amorphous multicomponent oxide with In, Ga and Zn cations in a mole ratio of 3:1:1, Ga atom (bonded to 4 O; 3.21 Å from the defect) at an O vacancy (charge 0; the missing O was bonded to 2 In and 1 Zn; nearest metals In at 1.3 Å, In at 2.2 Å, Zn at 2.8 Å, Ga at 3.2 Å and In at 3.5 Å)
functional: HSE06 on r2SCAN geometries
remark: such values missed their lab check; a learned potential made the glass; includes a lasting rearrangement of the glass
quadrupole interaction constant C_Q of the ⁷¹Ga nucleus: -16.1 MHz

(112̄0)-cut slab of B4 (wurtzite, P63mc) AlN with 10 cationic layers and vacuum on both sides, surface loading of 3 HF for every 27 Å² of each face
functional: one-shot HSE06 on r2SCAN+rVV10 orbitals and geometries
remark: not checked against measurements; sensitive to the arrangement of H
IP − IP_bare (each from the bulk valence band edge and averaged over both faces): 0.91 eV

gas-phase negative ion formation via e⁻ + LaCl₃(AsH₃) → LaCl₂(AsH₃)⁻ + Cl
functional: B2GP-PLYP-D3(BJ)//ωB97X-D3(BJ)
remark: not checked against measurements; a ground state's spin is unsure
reaction threshold energy from thermochemistry at 0 K: 4.51 eV

gas-phase dissociation ZrMeCl3 → ZrMeCl2 + Cl
functional: r2SCAN-D4//ωB97X-D3(BJ)
remark: not checked against measurements
0 K bond dissociation energy: 5.16 eV

Al(NH₂) + F⁺ + 2e⁻ channel in the electron ionization of gas-phase AlF(NH₂)
functional: CCSD(T)//ωB97X-D3(BJ)
remark: not checked against measurements
reaction threshold energy from thermochemistry at 0 K: 22.25 eV

second TS along the Si-N cleavage path for the reaction of NH₃ with the silicon nitride model cluster Si(OH)₃-NHSiH₃ (solvent: water), 3 further explicit waters, etchant at 1 mol/L, associative path; at this point: H transfer
functional: B3LYP-D4/C-PCM
r(Si–N_leaving): 1.889 Å
imaginary frequency (absolute value): 940 cm⁻¹

gaseous CHFBr, name: bromofluoromethyl radical
functional: ωB97M-V//ωB97X-D3(BJ)
remark: not checked against measurements
vertical ionization energy: 8.99 eV
vertical electron affinity EA_v: 0.24 eV
electron affinity E(optimized neutral) − E(optimized anion): 1.39 eV
E(neutral) − E(anion) at the anion's equilibrium geometry: 2.62 eV

GaP (space group No. 216), P-site S at the (111) ISF, q = +1, with respect to the same defect in the bulk on the polar fault's low-energy side
functional: HSE06 on r2SCAN geometries (VASP)
remark: not checked against measurements; uncertain by about 0.005 eV from the potential step across the fault
segregation energy E_seg (negative if favourable) in locally hexagonal stacking, 0.4 Å from the fault centre on the anion-face side: -0.011 eV
segregation energy in a hexagonally stacked layer 2.8 Å from the fault centre towards the cation face: -0.011 eV